Computed values

Ca$_{2}$SrSi (No. 123); PET-OMat-S (machine-learned potential); c$_{44}$ 14.12 GPa; Voigt-Reuss-Hill Poisson ratio ν$_{VRH}$ 0.283; longitudinal sound velocity v$_{l}$ (polycrystalline) 4.029 km/s; isotropic aggregate V$_{S}$ 2.218 km/s; θ$_{D}$ from the mean sound velocity 225.8 K
IrOCl (P3m1); DFT (LDA) (remark: doubtful: it relaxed to a cell whose proportions differ from the given one's by over 8%); computed VBM–CBM gap 0.83 eV